Computed values

At the r²SCAN on r²SCAN+rVV10 geometries level, a C atom (bonded to 3 H and Al, and to Hf of the surface) of intact adsorbed AlMe3 on clean monoclinic HfO2(-111) surface (coverage = 0.76/nm2) shows a ground-state partial charge on C from Bader analysis of -0.67 e, a Bader charge on core-ionised C, counting the hole's positive charge of -1.37 e and an adsorbate's uptake of Bader electrons in response to core ionisation (overstates the charge transfer) of 0.18.
According to r²SCAN on r²SCAN+rVV10 geometries, a C atom (in C12H14O3Y; bonded to 3 C and Y; C-C 1.41 to 1.50 Å, C-Y 2.69 Å) of the adsorbed product of the step O-Y(MeCp)2* + O3 → O-Y(MeCp)(MeCpO3)* (earlier: Y(MeCp)3 binds at O-H and loses MeCp as MeCpH) on α-cristobalite SiO2(101) slab with single (Q3) silanols at a coverage of 4.9 nm⁻² (coverage = 0.61/nm2) (remark: the product may have lower forms) has a ground-state partial charge on C from Bader analysis of -0.12 e, a Bader charge on core-ionised C, counting the hole's positive charge of -1.26 e and an adsorbate's uptake of Bader electrons in response to core ionisation (overstates the charge transfer) of 0.08.
At the r²SCAN on r²SCAN+rVV10 geometries level, a C atom (bonded to 2 O and C) of intact adsorbed acetic acid on bare, unpassivated amorphous Al2O3 (coverage = 0.90/nm2) (remark: one small patch, and a learned potential made the glass; at best metastable, as a reacted form is lower; less sure, as electrons probably drifted into a level that the hole pulls down) shows a Bader charge on core-ionised C, counting the hole's positive charge of 0.47 e and an adsorbate's uptake of Bader electrons in response to core ionisation (overstates the charge transfer) of 0.34.
At the r2SCAN level, the C_O–Li_i center in β-Ga2O3 (charge -1, on the O site with 4 Ga at 1.87 to 2.07 Å, atom: C with 4 Ga at 1.89 to 1.98 Å and 1 Li at 2.21 Å, part of the defect) shows a ground-state q_Bader(C) of -1.58 e.
According to r²SCAN on r²SCAN+rVV10 geometries, a C atom (bonded to O and Mo, and to Ti of the surface) of intact adsorbed Mo(CO)6 on bare C54-TiSi2(001) (coverage 0.64 per nm²) (remark: the thin slab distorts; the surface is metastable, as it has a lower form; at best metastable, as a reacted form is lower) has a ground-state partial charge on C from Bader analysis of 0.51 e, a Bader charge on core-ionised C, counting the hole's positive charge of -0.14 e and an adsorbate's uptake of Bader electrons in response to core ionisation (overstates the charge transfer) of 0.93.